Calculated properties

Na2ScGaS4 (I-4, No. 82)
functional: PBEsol
remark: without LO-TO splitting
ω_max(Γ): 362 1/cm

SiGe (P-6m2, No. 187)
functional: PBEsol
theoretical lowest direct bandgap: 0.460 eV

Ag2HgSiSeTe3 (Cm, No. 8)
functional: MACE-MPA-0 (machine-learned potential)
bulk modulus B: 35 GPa

cristobalite-type PNO (I2_12_12_1, No. 24), -1% biaxial strain in the (010) plane
functional: PBEsol
remark: without LO-TO splitting
ω_max(Γ): 1248 1/cm

PdAuZn (I4mm, No. 107), +2.25% biaxial strain in the (001) plane
functional: HSE12s
density of electronic states g(E) within roughly 0.2 eV on either side of the Fermi level: 0.282 states/eV per atom
average electron speed at the Fermi level: 10.38 10⁵ m/s
energy relative to the unstrained structure: 3.864 meV/atom
average in-plane stress (tensile positive): 1.700 GPa

Ca4BiTe2Cl (I4/mmm)
functional: r2SCAN
remark: doubtful
effective mass of electrons: 0.39 m0

NaBaLaI6 (P3)
functional: PBEsol
minimum optical phonon frequency ω_min at the Γ point (imaginary modes negative): 40.87 1/cm
mean clamped-ion dielectric constant: 5.092
orientationally averaged refractive index in the long-wavelength limit: 2.257
Δn (n_e − n_o): 0.064

Ir2CuGa (Fm-3m, No. 225)
functional: r2SCAN
density of electronic states g(E) within roughly 0.2 eV on either side of the Fermi level: 0.911 states/eV per atom
average electron speed at the Fermi level: 4.060 10⁵ m/s

AuCl (I4_1/amd, No. 141)
functional: r2SCAN
hole conductivity effective mass (directional harmonic mean): 0.509 m0

ScNi2Si2 (I4/mmm, No. 139)
functional: vdW-DF2
enthalpy of formation: -0.6 eV atom⁻¹

TiSn3Se8 (P2/m, No. 10)
functional: TASK
density of electronic states g(E) within roughly 0.4 eV on either side of the Fermi level: 0.191 states/eV per atom

CaCdCu4O6 (Pmm2, No. 25)
functional: HISS
volume per atom: 12 A^3/atom

Hf3Zn (P4/mmm, No. 123)
functional: PBEsol
density of electronic states g(E) within roughly 0.2 eV on either side of the Fermi level: 0.980 states/eV per atom
average electron speed at the Fermi level: 3.129 10⁵ m/s
shear modulus (VRH average): 52.41 GPa
Young's modulus (Voigt–Reuss–Hill average): 136.6 GPa
C11: 183.3 GPa
C12: 63.45 GPa

ZrPt2Ag (I4/mmm, No. 139)
functional: HSE06
bulk modulus B: 196 GPa

TiFeCoSi (F-43m), on the lattice of CrFeCoSi
functional: PBEsol
remark: without LO-TO splitting
ω_max(Γ): 376 1/cm

Sc3Al3PNO6 (Cm)
functional: r2SCAN
average bond length from N to its 4 closest atoms: 2.017 Å
average bond length from P to its 4 closest atoms: 2.389 Å

CaZnO2 (P3_121, No. 152)
functional: PBEsol
remark: doubtful
hole conductivity effective mass (directional harmonic mean): 3.494 m0

Ca2PdAu (Fm-3m, No. 225), +0.5% biaxial strain in the (110) plane
functional: MS2
volume per atom: 23 A^3/atom

KSnBr3 (R3c, No. 161)
functional: vdW-DF-cx
elastic Debye temperature θ_D: 102.8 K

HgSnN2 (I-42d, No. 122)
functional: PBEsol
C44: 58.87 GPa
Poisson's ratio ν_H in the Hill approximation: 0.354
isotropic aggregate V_P: 4.467 km s⁻¹
polycrystalline shear wave velocity: 2.125 km s⁻¹
elastic Debye temperature θ_D: 282.5 K

CdHg3Bi4As4 (P3m1, No. 156)
functional: MACE-MPA-0 (machine-learned potential)
remark: doubtful: it relaxed to a cell whose proportions differ from the given one's by over 8%
bulk modulus B: 18 GPa

ZrInZn2 (P4/mmm, No. 123)
functional: r2SCAN
density: 7.723 g/cm^3
average nearest-neighbor distance: 2.937 Å
lattice parameter along the a axis: 4.199 Å
cell length c: 4.107 Å
average distance from the Zn site to its 12 nearest neighbors: 2.948 Å

CuAlS2 (R-3m, No. 166)
functional: r2SCAN
lattice parameter along the a axis: 3.538 Å
cell length c: 20.49 Å
density: 3.470 g/cm^3
average nearest-neighbor distance: 2.202 Å
average bond length from S to its 4 closest atoms: 2.342 Å
lab value: CuAlS2 (chalcopyrite, I-42d): density 3.47 g/cm³

TiNbMn4 (F-43m, No. 216)
functional: r2SCAN
remark: doubtful
volume per atom: 13 A^3/atom